Calculations on CHCC(O)O(ads) on Ir(100) with optB88-vdW//rev-vdW-DF2 (remark: the same calculation in rev-vdW-DF2 missed its lab check) yield a ΔE_f (vs. CH₄(g), H₂O(g), H₂(g)) of 3.57 eV.
Calculations on Ru(Me-amd)2(CO)2 adsorbed on Ru(10-15) precovered with 17.7 Si per nm² (1.69 nm² cell, Me-amd: N,N'-dimethylacetamidinate) with RPBE//rev-vdW-DF2 (remark: the same calculation in rev-vdW-DF2 missed its lab check on clean surfaces; an adsorbed state may be short-lived; the layer is metastable; the clean surface was searched harder than the layer; it binds differently on the clean surface) yield an adsorption energy penalty vs. the clean surface (positive = weaker binding) of 1.75 eV.
With vdW-DF2, we obtain for adsorbed NH₂ on clean RuO₂(110) (not dissociated, surface concentration 0.85E14 cm-2) (remark: the same calculation in r2SCAN+rVV10 missed its lab check) an adsorption energy E_ads (negative = exothermic) of -2.37 eV.
With PBE0-D3(BJ)/SMD//B3LYP-D4 with no outer waters, we obtain for the aqueous conversion of [Mn(HNO3)(OH)(H2O)4]²⁺ (octahedral, quintet, ligand bound by 1 O, protonated at O) to [Mn(NO3)(H2O)4]²⁺ (octahedral, quintet, ligand bound by 2 O) (balanced by liquid water; ligand, in any protonation state: nitrate) (remark: not checked against measurements) a standard Gibbs energy difference (products − reactants) at 25 °C of 11.2 kJ mol⁻¹.